Computed values

crystal; symmetry; theory; remark; net magnetic moment [μB per atom]; measured
Ru2PtGa4; Amm2; r2SCAN; the magnetic order is undecided; 0.0; -
pyrochlore Tl2Mn2O7; -; r2SCAN; -; 0.5; saturation moment per atom 0.498 μB (pyrochlore)
CdZnHf4N3; P6_3mc; r2SCAN; -; 0.0; -
NdTa3O9; P21/m; r2SCAN; 4f moments left out; 0.0; -
ordered Mg0.5Zn4.5InTe6; R3m; r2SCAN; -; 0.0; -
IrO3; R-3c; r2SCAN; -; 0.0; -
NiZnGa; P4/nmm; r2SCAN; -; 0.0; -
CsNi10Ge6; P4/mmm; r2SCAN; -; 0.0; -
Ba2TiS4; Pnma; r2SCAN; -; 0.0; -
GeSiO4; C2; r2SCAN; -; 0.0; -
corundum-type Mg4Ta2O9; -; r²SCANh; -; 0.0; -
ordered Hf0.25Ti0.75Si; Pm; r2SCAN; -; 0.0; -
ZrGa; I41/amd; revTPSS; -; 0.0; -
Be2Al3As3Te2; R3m; r2SCAN; -; 0.0; -
CsSi; P4_2/nmc; r²SCAN+rVV10; -; 0.0; -
Th2HfC2Se2; I4_1/acd; r2SCAN; -; 0.0; -